First-principles data

[hybrid DFT (HSE06)] SnPb3STeSe2 (Pmm2) (remark: doubtful: it includes the strain energy of another functional's geometry): mixing enthalpy with respect to Pmm2 SnPb3STe3 and Pmm2 SnPb3SSe3 = 6.366 meV/atom